{"formula": "ordered SnTe₀.₅S₁.₅", "sg": "C2", "xc": "r2SCAN meta-GGA", "electron effective mass m* [m_e]": 0.35}
{"formula": "YLuO₃", "sg": "P3m1", "case": "1/1 superlattice", "xc": "DFT (PBE)", "electron effective mass m* [m_e]": 0.46}